[rev-vdW-DF2] Ta4 supported on trimethylsilylated α-cristobalite SiO2(101) with OSiMe3 and OH surface densities of 2.4 and 2.4 nm⁻², respectively, lowest form found, unreacted with the surface (remark: the same calculation in r2SCAN+rVV10 missed its lab check; may include a change of the surface itself; an atom lies within the surface; rests on an intact structure that is metastable against reacting with the surface): E/atom above the bulk metal = 3.57 eV, energy released per atom on forming the adsorbed cluster from free gas-phase atoms (positive if exothermic) = 4.68 eV, E_frag (2 + 2 atoms, fragments adsorbed) = 6.07 eV
[r²SCAN+rVV10] 3-atom Nb cluster on a free-standing MoS2 monolayer with 1/16 of the top-layer S atoms removed, lowest form found, unreacted with the surface (remark: this method missed its lab check; rests on an intact structure that is metastable against reacting with the surface; the flat form isn't level): E/atom above the bulk metal = 2.00 eV, energy released per atom on forming the adsorbed cluster from free gas-phase atoms (positive if exothermic) = 4.76 eV